crystal  case  functional  remark  initial-state O 1s binding-energy shift (relative to its element's mean in the defect-free film) [eV]  initial-state O 1s binding-energy shift (relative to the same atom without the defect) [eV]
a-InGaZnO4 cooled at a rate of 3 × 10¹² K/s  O atom (bonded to 3 In and 1 Zn; 3.39 Å from the defect) at an O vacancy holding two H (charge 0; as two H on metals; the missing O was bonded to 1 In, 1 Ga and 2 Zn; nearest metals Ga at 1.9 Å, Zn at 2.2 Å, In at 2.4 Å, Zn at 2.5 Å and Ga at 3.5 Å)  r2SCAN meta-GGA  not checked against measurements; a learned potential made the glass; with the core hole its sign may differ  -0.10  0.08